PbSnO3 (space group R-3) by PET-MAD-S 1.6 (machine-learned potential) (remark: doubtful: it relaxed to a cell whose proportions differ from the given one's by over 8%) → bulk modulus K 40 GPa
CaCl₄Sn (space group C2/m) by DD-RSH-CAM → calculated energy gap 4.9 eV
NbRb₃SeTe₃ (space group R3m) by rSCAN → hole effective mass (harmonic mean over directions) 0.880 m0
In3BN2Sb2 (space group Pm) by sX-LDA → N(E) within ~0.2 eV of E_F 0.180 states/eV per atom
C₂H₈ClN (space group C2/m) by r²SCAN+D4 → calculated energy gap 6.0 eV
AlInO₃ (space group R3c), under biaxial strain of -2% in the (101̄0) plane by r²SCAN → lattice parameter c 13.07 Å, mass density 6.363 g/cm^3, mean nearest-neighbour (NN) spacing 1.911 Å, distance from indium to the closest atom in its first coordination shell 2.078 Å, longest In bond length in the first coordination shell 2.310 Å, out-of-plane strain ε_⊥ for the (101̄0) orientation 1.386 %
ordered Sn₀.₁Ge₀.₁Si₀.₈ (space group Imm2) by r²SCAN → formation enthalpy 0.1 eV atom⁻¹
AsIn₃Se₄Zn (space group P1), P1 chemical order, 39% hetero-pairs by PET-OMAD-S (machine-learned potential) → formation enthalpy -0.5 eV atom⁻¹
NaLiMnS2 (space group Cm) by B3PW91 → magnetization M 0.0 μ_B/atom
NiPt3Si8 (space group Pm-3m) by SCAN+rVV10 (remark: doubtful) → optical constant n at 589 nm 3.598, imaginary refractive index (589 nm) 1.612
Fe2CoPt3Ni2 (space group R3m) by EAM (force field) → softest optical mode frequency at q = 0 (negative if unstable) 30.25 cm⁻¹
Nb₅Sn₂V (space group P4̄m2) by PBEsol → N(E) within ~0.2 eV of E_F 1.483 states/eV per atom